{"formula": "K2Cu2TiS4", "sg": "P42/mcm", "xc": "r2SCAN+rVV10", "cell volume per atom [Å³/atom]": 21.4}